DFT results

compound & symmetry & case & functional & remark & K (= Z*$_w$·ρ, j ∥ jump direction, negative along the electron flow) [uOhm cm] \\
\hline
Ru & P6$_3$/mmc, no. 194 & vacancy-mediated jump of one Zn solute atom into an adjacent vacant Ru site, hop length 2.7 Å, hop vector (1, 1, 0) in units of the lattice vectors a, b, c & r2SCAN + a wind-force scattering model & this method missed its lab check; its sign is often wrong in transition metals & 37 \\